DFT results

| Compound | Space group | System | Functional | Computed bandgap energy [eV] |
|---|---|---|---|---|
| TlInAl2Po4 | I422 | - | HSE06 | 0.26 |
| MgGe2SnSe4 | Cmmm | - | GW (G0W0@r²SCAN) | 0.26 |
| intermetallic Ni5CuAl4 | P4/mmm | (1 1 0) facet, 6.1 Å film | HSE06 | 0.00 |
| calcium copper arsenide CaCuAs | I4_1md | (1 1 0) facet, 7.2 Å film | HSEsol+SOC | 0.93 |
| BiSbTe3 | P2_1/m | isolated sheet, 1 layer | HSE06@PBE | 1.23 |
| intermetallic Mg8Ag6Sn | R-3 | (10-11) facet, 12.8 Å film | LDA | 0.00 |
| intermetallic Sc3Ga | Pm-3m | - | HSE12s | 0.00 |
| manganese rhodium silicide Mn2Rh3Si | Cmmm | (0 1 0) facet, 18.9 Å film | HSE06 | 0.00 |
| sodium copper chloride Na2CuCl3 | I4/mmm | - | HSE06 | 3.19 |
| intermetallic ZnAl3 | P4/mmm | (1 1 0) facet, 4.0 Å film | r²SCAN+D3(BJ)-ATM | 0.00 |
| LaAuO3 | P21/m | - | PBEsol | 1.68 |
| intermetallic Sc5HfZn6 | - | slab cut parallel to the (010) plane, about 14 Å thick ({110} on the underlying cubic axes), with Lu for the outermost Sc | HSEsol | 0.00 |